DFT results

Calculations on Cd4SSe3 (Pm) (-1.6% biaxial strain in the (001) plane) with DFT-PBEsol yield a strain energy Es of 3.104 meV per atom and an average of the two in-plane principal stresses (tension taken as positive) of -1.137 GPa. With DFT-r2SCAN, we obtain for Sc2RbF7 (Cmmm) (remark: doubtful) a hole effective mass (harmonic mean over directions) of 4.572 m₀. With DFT-PBEsol, we obtain for WC-type niobium nitride (+4.5% shear strain between [11-20] and [1-100]) a mean NN distance of 2.199 Å, a shortest N–neighbor distance in the first coordination shell of 2.199 Å and a longest N bond length in the first coordination shell of 2.235 Å. Calculations on HgAu2GeTe4 (I-42m) (-1% uniaxial strain along [100]) with DFT-r2SCAN yield a mean atomic volume of 32 Å3/atom. Calculations on V3InC2 (P63/mmc) with DFT-r2SCAN yield a calculated VBM–CBM gap of 0.0 eV. With rMS-RPBEl, we obtain for Si2GeAl (Cm) (on the lattice of Si2GeSn) an electronic density of states near the Fermi level (within about 0.2 eV) of 0.361 states/eV per atom and an average Fermi velocity of 7.985 10⁵ m/s. With WC, we obtain for WSi2C3 (Imm2) (+1.5% uniaxial strain along [001], other dimensions held) an electronic density of states near the Fermi level (within about 0.2 eV) of 0.444 states/eV per atom. With r2SCAN+D3(BJ)-ATM, we obtain for Fr2K2OI2 (I4/mmm) a min. optical phonon freq. at Γ (imag. as negative) of 26.57 cm-1, a mean high-frequency relative permittivity of 3.053 and a direction-averaged n(0) of 1.747. With PET-OMAD-S (machine-learned potential), we obtain for InGaAl2O6 (R-3) (-0.5% uniaxial strain along [0001]) a mean atomic volume of 11 Å3/atom. With DFT-r2SCAN, we obtain for Sn2Pb2Se2TeS (Cm) (+0.8% uniaxial strain along [010]) (remark: without LO-TO splitting) a top zone-centre optical mode of 179 cm-1. With DFT-HSE06, we obtain for CaAg2Te2 (P-3m1) (on the lattice of SrAg2Te2) a mean NN distance of 2.982 Å and a mean Ca-site bond distance (CN = 6) of 3.273 Å. Calculations on GaIrO4 (I41md) with DFT-r2SCAN yield a formation energy of -1.3 eV/atom. Calculations on ZnCdGeO4 (Imma) (on the lattice of CdZnSnO4) with optB88-vdW yield a calculated VBM–CBM gap of 0.3 eV. With DFT-r2SCAN, we obtain for Ni3La2Ge (P-6m2) (-0.5% biaxial strain in the (0001) plane) a lattice parameter a of 4.095 Å, a c of 8.258 Å, a density of 7.290 g/cm³, a mean NN distance of 2.611 Å, a shortest La–neighbor distance in the first coordination shell of 3.104 Å and a longest La bond length in the first coordination shell of 3.174 Å. Calculations on Mg2CdSeTe2 (I-4m2) with DFT-HSE06 yield a mean atomic volume of 32 Å3/atom. With DFT-r2SCAN, we obtain for TaTi2Mg (Cmmm) an electronic density of states near the Fermi level (within about 0.2 eV) of 1.139 states/eV per atom, an average Fermi velocity of 2.580 10⁵ m/s, a ħω_p (directional average) of 3.905 eV and a direction-averaged ρλ of 11.53 10⁻¹⁶ Ω m².